Calculated properties

Q: What does PBEsol give for TaAu2 (Immm) (remark: without LO-TO splitting)?
A: The highest Γ-point phonon frequency is 159 cm-1.